Calculations on the reaction Ge-Se + HCl → Ge-Cl + H-Se of one molecule with one Ge-Se bond in GeSe2 in non-crystalline form (representative scissile bond of 2.38 Å, attacked Ge center 4-fold coordinated by Se, departing Se 2-fold by Ge with a bond angle of 80°) with rev-vdW-DF2 on r2SCAN+rVV10 geometries (remark: the same calculation in r2SCAN+rVV10 missed its lab check on reaction energies; a learned potential made the glass) yield a reaction energy relative to the gas-phase molecule and the pristine glass (negative = exothermic) of 0.25 eV.
Calculations on the reaction CuCl(NH3)2* + H* (on O) → Cu vacancy holding 1 H + CuCl(NH3)2(g) at a top Cu atom (originally bonded to 1 O) on pristine Cu2O(111) surface (simulation cell with a 1.24 nm² cross-section parallel to the surface) with RPBE//r2SCAN+rVV10 (remark: not checked against measurements; a state may be metastable; another spin state is close in energy; its electronic state is in doubt) yield an E_des of the etch product of 1.85 eV.
With HSE06 on r2SCAN geometries, we obtain for an O atom (bonded to 1 In and 3 Zn; 3.52 Å from the defect) at interstitial H (charge -1; as a hydroxyl; nearest metals Zn at 2.5 Å, Zn at 2.7 Å, In at 2.8 Å, In at 2.8 Å and In at 3.0 Å) in amorphous ternary oxide containing indium and zinc in a mole ratio of 1 to 1 (remark: such values missed their lab check; a learned potential made the glass; it may ionize in a larger cell; metals trap two of the electrons, and in HSE06 such forms are almost never as stable as charge +1) a NQCC C_Q for ¹⁷O of -3.51 MHz.
With PBEsol at r2SCAN's lattice, we obtain for Ag on the Cd site neighboring P on the Te site in zinc blende cadmium telluride (F-43m) (charge +2, Cs symmetry, local vibrational mode: the highest of 4, mainly a stretch of Ag-P) (remark: the structure may be metastable in r2SCAN) a harmonic mode frequency ω (64-site supercell, Brillouin zone sampled at one point) of 327 cm⁻¹.
Calculations on the gas-phase ligand exchange W((CH3)3CN)2(N(CH3)2)2 + BH3 → WH((CH3)3CN)2(N(CH3)2) + BH2N(CH3)2 with ωB97M-V//ωB97X-D3(BJ) yield an Eckart tunnelling factor κ at 100 °C for the highest TS of 1, an Eckart tunnelling factor κ at 200 °C for the highest TS of 1, an Eckart tunnelling factor κ at 300 °C for the highest TS of 1 and an Eckart tunnelling factor κ at 400 °C for the highest TS of 1.
With RPBE, we obtain for Zr diffusion along the Σ5 (310)[001] symmetric tilt grain boundary in fcc Rh (remark: the same calculation in r2SCAN missed its lab check) a relative energy of substitutional Zr, referenced to the most stable Zr state there of 0.00 eV and a Zr interstitial(cy) energy relative to the Zr ground-state configuration there of 0.80 eV.
Calculations on an O-vacancy complex with 2 N in place of 2 neighboring O, near the interface between amorphous Al2O3 and the amorphous InGaZnO4 beneath it (2.4 Å from interface 1 on the amorphous InGaZnO4 side) with TASK (remark: one site in one model; involves a charge at which two N have bonded as N2 or its anion; a nearby site is lower; a lower state of another sort isn't counted; the defect moves or rebonds away from this site; includes a wider rearrangement of the stack; the same calculation in HSE06 missed its lab check) yield a (+5/+4) charge transition level above the a-InGaZnO4 VBM of 1.47 eV.
Calculations on Hf on the Si site neighboring Zr on the Si site in quartz (silicon dioxide) (P3_221) (charge -1, spin 1/2, about C1 symmetry, nucleus: Zr with 4 O at 1.97 to 2.00 Å, part of the defect and with the most spin) with PBEsol on HSE06 geometries (remark: a lower, rearranged state exists) yield a net unpaired spin inside the atomic Voronoi polyhedron of 0.414 electrons.
Calculations on the reaction SiCl2(g) + CH3* → CH2(SiHCl2)* (insertion in a surface bond) at a surface Si atom on otherwise hydrogen-terminated 4H-SiC(11-20) surface (H* on a neighboring C, 1.07 nm² periodic cell) with transition-state theory on r2SCAN+rVV10 (remark: not checked against measurements; a higher saddle may lie on the way) yield a log10 of the number of barrier crossings per second per free site from the gas at 1 Torr and 1100 °C of -3.2, a log10 of the number of barrier crossings per second per free site from the gas at 1 Torr and 1350 °C of -2.3, a log10 of the number of barrier crossings per second per free site from the gas at 1 Torr and 1600 °C of -1.7, a log10 of the rate constant (s⁻¹) for reaction from the adsorbed state at 1100 °C of 5.5, a log10 of the rate constant (s⁻¹) for reaction from the adsorbed state at 1350 °C of 6.6 and a log10 of the rate constant (s⁻¹) for reaction from the adsorbed state at 1600 °C of 7.4.
Calculations on an O atom (bonded to 2 In and 2 Ga; 2.80 Å from the defect) at an O vacancy holding one H (charge +1; as H on metal; the missing O was bonded to 2 In and 1 Ga; nearest metals Ga at 1.7 Å, In at 2.1 Å, In at 2.3 Å, Ga at 3.4 Å and Ga at 3.5 Å) in amorphous ternary oxide containing indium and gallium in a mole ratio of 1 to 2 with r²SCAN (remark: such values missed their lab check; a learned potential made the glass) yield a NQCC C_Q for ¹⁷O of 4.56 MHz and an asymmetry parameter η of the electric field gradient tensor of 0.67.
With HSE06 on r2SCAN geometries, we obtain for an O atom (bonded to 3 Ga; 2.82 Å from the defect) at an O vacancy with one H 3.4 Å away (charge +1; as H on metal; the missing O was bonded to 2 Ga and 1 Zn; the metals nearest to the vacant site are Ga at 1.7 Å, Ga at 2.0 Å, Zn at 2.1 Å, Ga at 3.3 Å and Zn at 3.4 Å) in amorphous ternary oxide containing gallium and zinc in a mole ratio of 2 to 1 (remark: such values missed their lab check; a learned potential made the glass) a NQCC C_Q for ¹⁷O of 5.59 MHz.
Calculations on an ordered monolayer of the carboxylic acid C7H6O2 (R-COOH → RCOO* + H*, R = phenyl, H* on a surface anion) on bare GaN(10-10) (3.04 molecules per nm², 1 per cell) with rev-vdW-DF2 (remark: this kind of calculation missed its lab check; such changes were mostly too negative) yield a ΔΦ (vacuum level shift, no band bending) of -1.42 eV.
Calculations on a Zr atom (bonded to 4 N, and to 2 Al of the surface) of intact adsorbed Zr(NMe2)4 on pristine Al(111) (coverage = 0.91/nm2) with r2SCAN on r2SCAN+rVV10 geometries yield a ground-state QTAIM charge of Zr of 2.14 e, a Bader charge on core-ionised Zr, counting the hole's positive charge of 1.70 e and an adsorbate Bader electron gain in the core-hole state (overstates charge transfer) of 1.18.
With HSE06, we obtain for a near-interface hydrogen interstitial in a-Al2O3/bixbyite-In2O3(001) (within amorphous Al2O3, 1.2 Å off interface 1, attached to 1 O in charge state q = +1, to 2 In in charge state q = -1) (remark: one site in one model; one charge is only metastable; this method missed its lab check) a charge-transition level (+1/0) above the valence band edge of bixbyite In2O3 of 5.83 eV, a transition level below conduction band of bixbyite In2O3 (+1/0) of -3.23 eV, a (+1/0) charge transition level above the a-Al2O3 VBM of 5.96 eV and an E_CBM(a-Al2O3) − ε(+1/0) of -0.52 eV.
With r2SCAN with half a core hole, we obtain for an O atom (of a hydroxyl; neighbours Zn at 1.98 Å (which has 4 O), Zn at 2.02 Å (4 O), Zn at 2.03 Å (4 O); H at 1.008 Å; 1.01 Å from the defect) at interstitial H (charge +1; as a hydroxyl; nearest metals Zn at 2.4 Å, Zn at 2.5 Å, Zn at 2.5 Å, Zn at 2.6 Å and Zn at 2.6 Å) in amorphous ternary oxide containing gallium and zinc in a mole ratio of 1 to 5 (remark: such values missed their lab check; a learned potential made the glass) a chemical shift of the O K absorption edge onset vs. the same atom with the defect absent of 2.37 eV and a defect-induced shift of the same atom's O K-edge absorption centroid of 1.44 eV.
With HSE06, we obtain for Au in an interstitial position in cubic strontium titanium oxide (remark: a lower state may be missing; spin-orbit coupling matters here, and is left out; less sure for a partly filled d or f shell; the host's gap is unsure; this method missed its lab check) a transition level (+3/+1) above E_v of 2.12 eV and a transition level (+3/+1) below E_c of 1.21 eV.